Simulation summary

* KTlSe (#129): HSE06 hybrid DFT volume 35 Å³ per atom
* NiPt4InP (#123): r2SCAN meta-GGA volume 15 Å³ per atom